Calculated properties

r²SCAN-D4//ωB97X-D3(BJ) gives the gas-phase dissociative ionization e⁻ + CuCp(PF3) → CuCp + PF3⁺ + 2 e⁻ (remark: not checked against measurements) a thermodynamic threshold (T = 0 K) of 13.42 eV.
LAK on r²SCAN geometries predicts that an O atom (bonded to 2 In and 2 Zn at 1.88 to 2.20 Å) in amorphous In-Ga-Zn oxide (In:Ga:Zn = 5:1:6) (defect-free, quenched sample 1) (remark: such values missed their lab check; a learned potential made the glass; the sign means little, as η is near 1) has a ¹⁷O QCC (C_Q) of 1.99 MHz.